Simulation summary

Cu₃TeS₃F (R3m, No. 160)
functional: r2SCAN
remark: signs depend on the cell's orientation
Pockels tensor component r22 (electronic part): -4.12 pm/V
Pockels tensor component r33 (electronic part): -4.38 pm/V
Pockels tensor component r13 (electronic part): 1.31 pm/V
Pockels tensor component r51 (electronic part): 2.05 pm/V

K₂PbO₃ (Cmc2₁, No. 36)
functional: r2SCAN
remark: signs depend on the cell's orientation
42 component of the linear electro-optic tensor r: 3.01 pm/V
23 component of the linear electro-optic tensor r: 2.27 pm/V
51 component of the linear electro-optic tensor r: -1.44 pm/V
13 component of the linear electro-optic tensor r: -0.66 pm/V
33 component of the linear electro-optic tensor r: 0.31 pm/V

PrPt₃B (P4mm, No. 99)
functional: r²SCAN+SOC
remark: The undoped crystal's own electrons and holes change the coefficient by 10 μV/K or more up to 10²¹ per cm³ at 300 K, up to 10²¹ at 600 K and up to 10²¹ at 900 K, and the second set's often at heavier doping and lower temperature too. Those values, of which some even have their sign reversed, hang on the overlap, and on giving electrons and holes the same relaxation time. r2SCAN can close a real gap. In the DFT code and without spin-orbit coupling, HSE06 gives these bands no gap
intrinsic a-axis conductivity per unit relaxation time (σa/τ) at T = 300 K: 270 ×10¹⁸ per Ω m s
intrinsic a-axis conductivity per unit relaxation time (σa/τ) at T = 600 K: 270 ×10¹⁸ per Ω m s
intrinsic a-axis conductivity per unit relaxation time (σa/τ) at T = 900 K: 270 ×10¹⁸ per Ω m s
σcc/τ at zero doping and T = 300 K: 300 ×10¹⁸ per Ω m s
σcc/τ at zero doping and T = 600 K: 300 ×10¹⁸ per Ω m s
σcc/τ at zero doping and T = 900 K: 310 ×10¹⁸ per Ω m s

ZnIn₂SeS₃ (P1, No. 1)
functional: r²SCAN and r²SCAN+rVV10
ε(0): 9.3